DFT results

ordered BTe0.5Se0.5 (space group P-3m1, No. 164)
functional: HSE06+D3
calculated least direct gap: 3.04 eV
density: 5.33 g/cm³

cristobalite-type boron phosphate
functional: r2SCAN
calculated least direct gap: 8.47 eV

B1 sodium hydride
functional: HSE06
calculated least direct gap: 5.81 eV

Cd4PCl5 (space group C2/m, No. 12)
functional: HSE06
calculated least direct gap: 1.19 eV

Cs2Na3InO4 (space group Ibam, No. 72)
functional: HSE06
calculated least direct gap: 3.54 eV

UTaO5F (space group P-1, No. 2)
functional: HSE06
calculated least direct gap: 3.95 eV

Li2PbZnO4 (space group I-4, No. 82)
functional: HSE06
calculated least direct gap: 2.42 eV

LiPaO3 (space group Immm, No. 71)
functional: HSE06
calculated least direct gap: 4.49 eV